Computed values

AgInMg2S4 [Cm] | HSE06 | lattice thermal conductivity in its best direction at 300 K by the Boltzmann equation in HSE06: 3.28 W/(m K)